DFT results

compound, space group, theory, remark, mixing energy relative to Ta2O5 and Nb2O5 in the Pmmn structure [meV atom⁻¹]
TaNb3O10, "Pm, monoclinic", r2SCAN+D3(BJ), doubtful: it includes the strain energy of another functional's geometry, 1.215
Ta3NbO10, "Pm, monoclinic", r2SCAN+D3(BJ), doubtful: it includes the strain energy of another functional's geometry, 1.160